Simulation summary

gaseous CH3CH2N(CH2CH2)CH2CH3 by ωB97M-V//ωB97X-D3(BJ) (remark: not checked against measurements) → adiabatic electron affinity 0.29 eV
gaseous C4F6 (SMILES FC1(F)[C]C(F)(F)C1(F)F) by ωB97M-V//ωB97X-D3(BJ) (remark: not checked against measurements) → adiabatic electron affinity 3.14 eV
gaseous Rh(CO)(NCMe), name: (acetonitrile)(carbonyl)rhodium by ωB97M-V//ωB97X-D3(BJ) (remark: not checked against measurements) → adiabatic electron affinity 0.36 eV
gaseous Mo(NH2)4, name: tetraamidomolybdenum by ωB97M-V//ωB97X-D3(BJ) (remark: not checked against measurements; a ground state's spin is unsure) → adiabatic electron affinity 0.12 eV, anion vertical electron detachment energy (VEDE) 0.90 eV
gaseous C4H7O (SMILES [CH]1CCCO1) by ωB97M-V//ωB97X-D3(BJ) (remark: not checked against measurements; the ion is at best metastable) → adiabatic electron affinity -0.18 eV
gaseous TiH2, name: titanium dihydride by B2GP-PLYP-D3(BJ)//ωB97X-D3(BJ) (remark: not checked against measurements; a ground state's spin is unsure) → adiabatic electron affinity 0.51 eV
gaseous GeMe3(OPh), name: trimethyl(phenoxy)germane by r2SCAN-D4//ωB97X-D3(BJ) (remark: not checked against measurements; the ion is at best metastable) → adiabatic electron affinity -0.39 eV, anion vertical electron detachment energy (VEDE) 2.04 eV
gaseous CH3CH(CH2)OH by ωB97M-V//ωB97X-D3(BJ) (remark: not checked against measurements) → adiabatic electron affinity 0.64 eV
gaseous SeF, name: selenium monofluoride by B2GP-PLYP-D3(BJ)//ωB97X-D3(BJ) → adiabatic electron affinity 2.18 eV
gaseous C4H2F5 (SMILES FC1[CH]C(F)(F)C1(F)F) by ωB97M-V//ωB97X-D3(BJ) (remark: not checked against measurements) → adiabatic electron affinity 2.69 eV
gaseous InCl2(NCMe), name: (acetonitrile)dichloroindium by ωB97M-V//ωB97X-D3(BJ) (remark: not checked against measurements) → adiabatic electron affinity for forming the anion as weakly bound fragments 3.23 eV
gaseous BMeBr2, name: dibromo(methyl)borane by CCSD(T)//ωB97X-D3(BJ) (remark: not checked against measurements) → adiabatic electron affinity 0.40 eV, anion vertical electron detachment energy (VEDE) 1.42 eV